Simulation summary

We ran r2SCAN+rVV10 on rhombohedral Rb2Co3Ni6In6Sn5 (space group R3m) and found that its elongation of the equilibrium shape is 1, its flatness of the equilibrium shape is 5.53, its share of the equilibrium shape on its main form of face is 75 %, its mean surface energy of the equilibrium shape is 0.38 J/m², its formation energy of a 5 nm particle is -0.060 eV per atom and its sphericity of the equilibrium shape is 0.59.
We ran r2SCAN meta-GGA on the (0 0 1) surface plane of monoclinic Cu16Cd8RuSi7Te8S24 (space group Cm) and found that its surface energy is 0.40 J/m².
We ran r2SCAN meta-GGA on HfFeAl (space group Cmcm) and found that its energy of formation is -0.38 eV per atom.
We ran HSE06 hybrid DFT on tetragonal Ba2Fe2O5 (space group P4/mmm) and found that its calculated band gap is 2.47 eV.
When cubic Ni8Zn3Si13 (space group F-43m) is calculated with r2SCAN meta-GGA, the mean surface energy of the equilibrium shape is 1.50 J/m², the share of the equilibrium shape on its main form of face is 41 %, the flatness of the equilibrium shape is 1, the elongation of the equilibrium shape is 1, the sphericity of the equilibrium shape is 0.94 and the formation energy of a 5 nm particle is -0.198 eV per atom.
When trigonal La3SmNi4 (space group P3m1) is calculated with r2SCAN meta-GGA, the density is 6.52 g/cm³, the energy above competing phases is 36 meV/atom and the states at Fermi level is 1.07 per eV per atom.
We ran r2SCAN meta-GGA on Li2CuPO4 (space group Pmn21) and found that its depth of the self-trapped hole's level is 1.64 eV and its hole self-trapping energy is 0.77 eV.
When hexagonal ZrTaN2 (space group P6_3/mmc) (no spin) is calculated with r2SCAN meta-GGA, the density is 11.09 g/cm³, the cohesive energy is 7.29 eV/atom and the states at Fermi level is 0.451 per eV per atom.
When orthorhombic WSi2O6 (space group Pbcn) is calculated with r2SCAN+U, the calculated band gap is 2.14 eV.
When monoclinic Ca3BeV12O32 (space group Cm) is calculated with HSE06 hybrid DFT, the volume is 13.6 Å³ per atom.
We ran r2SCAN, with faces that a learned potential relaxed and DFT didn't on monoclinic LaSmYMgO5Cl (space group P2_1/c) and found that its formation energy of a 5 nm particle, from slabs that a learned potential relaxed and DFT didn't is -3.365 eV per atom.
When rhombohedral CoPd2Pt2 (space group R-3m) is calculated with r2SCAN meta-GGA, the density is 15.24 g/cm³, the energy above competing phases is 29 meV/atom, the cohesive energy is 4.94 eV/atom and the states at Fermi level is 0.92 per eV per atom.